Formula	Case	Functional	Remark	N 1s binding energy (referenced to the vacuum level of the adsorbate-free surface, calibrated to one measured line) [eV]	Nitrogen 1s core-electron binding energy shift (ΔCEBE) from the same level in the substrate [eV]
β-Si₃N₄(101̄0) surface with 4.5 NH₂ and 4.5 NH groups per nm²	surface N atom (bonded to H and Si, and to W of the adsorbate; level with the adsorbate-free surface's top heavy atom) beside intact adsorbed WF6, adsorption density 0.76 nm⁻²	HSE06 ΔSCF on r²SCAN+rVV10 geometries	its lab check passed, but had no case like this; a bond of the surface opens	402.10	0.69